[r2SCAN+rVV10] GeK2P2 in Ibam: hole mass (along c) = 0.59 m_e, hole mass (along b) = 2.3 m_e, hole mass (along a) = 8.1 m_e
[r2SCAN+rVV10] BaCuSrZn in R3m: permittivity at 633 nm (ε1) = -12, permittivity at 633 nm (ε2) = 7.0
[DFT-HSE06] CaCoF6Mg in P-31c: theoretical least direct gap = 5.25 eV
[DFT-r2SCAN] HfTa2Sn in P21/m: states at the Fermi level = 0.57 per eV per atom
[DFT-r2SCAN] Na3MnAs2 in Ibam: states at the Fermi level = 0.22 per eV per atom
[r2SCAN+rVV10] As4Br16Ga4Hg11 in C2/m: band centre from the valence band top (filled shells, As 4s) = -10.66 eV, electrons per atom (filled shells, As 4p) = 4.1, band centre from the valence band top (filled shells, As 4p) = -2.37 eV, electrons per atom (filled shells, Br 4p) = 5.4, band centre from the valence band top (filled shells, Br 4p) = -2.15 eV
[DFT-r2SCAN] CdO2Zn in P3m1: distance to the next valence band = 0.00 eV
[DFT-r2SCAN] C2K2Pd in P-3m1: energy above hull = 0.0 meV/atom, cohesive energy = 4.27 eV/atom, density = 2.91 g/cm³
[DFT-r2SCAN] CoHf4P in P4/mcc: width of hyperbolic range = 0.00 eV, mean interband ε2 from 800 to 2500 nm = 45
[r2SCAN+SOC] Br6CsLaMg in P-31c: valence spin splitting = 0.00 meV, valence spin splitting coefficient α = 0.00 eV Å, conduction spin splitting = 0.00 meV, conduction spin splitting coefficient α = 0.00 eV Å
[DFT-r2SCAN] Cu2Ga5Y4 in P2/m: permittivity at 633 nm (ε1) = -3.6, permittivity at 633 nm (ε2) = 16
[DFT-r2SCAN] In2Pd4Zr3 in P-3m1: states at the Fermi level = 0.48 per eV per atom
[r2SCAN+rVV10] NaLiWS4 in Cmcm: energy of formation = -0.95 eV per atom
[DFT-r2SCAN] Cu3Y2Zn in Fmmm: absorption of a small sphere in water (400 to 700 nm) = 34 μm²/μm³, absorption of a small sphere in water (700 to 1350 nm) = 3.2 μm²/μm³
[DFT-HSE06] Mg6O8Zr in Fm-3m: theoretical band gap = 6.21 eV
[DFT-r2SCAN] Mg3O14P4Sr in P21/c: theoretical least direct gap = 6.14 eV